Calculated properties

compound & symmetry & theory & result \\
\hline
MgCu2Ge & P63/mmc & r²SCAN & theoretical density 6.32 g/cc; energy relative to competing phases 61 meV atom⁻¹; atomization energy per atom 3.44 eV per atom; Fermi-level density of states 0.32 per eV per atom \\
W₃TaIn₂O₁₂ & Pn3̄m & r²SCAN+rVV10 & theoretical density 8.13 g/cc; energy relative to competing phases 169 meV atom⁻¹; atomization energy per atom 6.21 eV per atom; Fermi-level density of states 0.30 per eV per atom \\
Cs3Bi2V3O12 & R-3c & r²SCAN & theoretical density 4.61 g/cc; atomization energy per atom 4.96 eV per atom \\
Al₄Be₂₀RuCo₄Si & R3m & r²SCAN & theoretical density 4.08 g/cc; energy relative to competing phases 13 meV atom⁻¹; atomization energy per atom 4.33 eV per atom \\